DFT-PBEsol predicts that boron at the Σ13 (510)[001] symmetric tilt boundary of body-centered cubic W (1 solute atom per 0.77 nm²) (remark: only its sign in r2SCAN was checked against measurements) has a Rice-Wang embrittlement energy per solute atom, signed negative for embrittlers and positive for cohesion enhancers, solute at its lowest-energy site on either fracture surface of 0.72 eV.
DFT (r2SCAN) predicts that the Fe_Al defect in ordered In0.25Al0.75P [#215] (atomically ordered alloy) has a shortest Fe–P bond length, q = +1 of 2.31 angstrom, an off-center distance of the Fe dopant, charge state +1 of 0.00 angstrom, a shortest Fe–P bond length, q = 0 of 2.36 angstrom, an off-center distance of the Fe dopant, charge state 0 of 0.00 angstrom, a shortest Fe–P bond length, q = -1 of 2.36 angstrom and an off-center distance of the Fe dopant, charge state -1 of 0.00 angstrom.
PBEsol on rescaled r2SCAN geometries predicts that a freestanding [110]-oriented nanowire, 0.97 nm in diameter, of Al3Hf [#139] (D0₂₂ structure, 24 atoms per repeat, Al18Hf6) has a Fermi-level DOS per atom of 0.644 states/(eV atom).
DFT (r2SCAN) gives AlAs (aluminum arsenide) [#216] (relaxed shear on the (111) plane in the [11-2] direction at a fixed hydrostatic pressure of −2 GPa, stress and strain measured from equilibrium at that pressure) a length of the most stretched Al–As bond at 17.5% shear strain of 2.503 angstrom, a length of the most stretched Al–As bond at 21% shear strain of 2.511 angstrom, a length of the most stretched Al–As bond at 24.5% shear strain of 2.520 angstrom, a length of the most stretched Al–As bond at 28% shear strain of 2.530 angstrom, a length of the most stretched Al–As bond at 31.5% shear strain of 2.542 angstrom and a length of the most stretched Al–As bond at 35% shear strain of 2.553 angstrom.
PBEsol on HSE06 geometries predicts that Mn on Ga's site next to a vacancy of N in wurtzite GaN [P63mc] (charge +3, spin 2, about Cs symmetry) has a N↑ − N↓ summed over all Ga atoms of 0.15 electrons, a N↑ − N↓ summed over all Mn atoms of 3.59 electrons and a N↑ − N↓ summed over all N atoms of 0.26 electrons.
RPBE on r2SCAN geometries gives rhodium diffusion via vacancies in Os (osmium) [#194] (on the Os sublattice, in a pair with one Os vacancy) (remark: the same calculation in r2SCAN missed its lab check on differences between solutes) an activation energy for diffusion including vacancy formation, thermal equilibrium vacancies of 5.88 eV and an activation energy of diffusion at a fixed vacancy concentration of 2.81 eV.
PBEsol on HSE06 geometries gives the (H_i–Ga_Si) defect complex in 4H-silicon carbide (4H polytype, charge -1, spin 1/2, on the quasi-cubic site of Si, about Cs symmetry, nucleus: Si with 4 C at 1.89 to 1.91 Å and 1 H at 2.00 Å, 2.0 Å from the atom with the most spin) (remark: this charge is never the stable one) a Voronoi spin population of the atom of 0.020 electrons.
RPBE on rescaled rev-vdW-DF2 geometries predicts that Mg substituting for one Ti atom 1.0 Å beneath the Si-terminated (021) surface of C49-TiSi2 (axes a < c < b, Mg relaxes off the site) (remark: the same calculation in rev-vdW-DF2 missed its lab check on pure metals; the real surface would probably be partly covered by its own adatoms) has a reaction energy ΔE for host + Mg(s) → Mg-substituted host + Ti(s) of 1.62 eV and an E_seg (vs. equivalent site 4.5 Å deep, negative when this site is preferred) of -1.19 eV.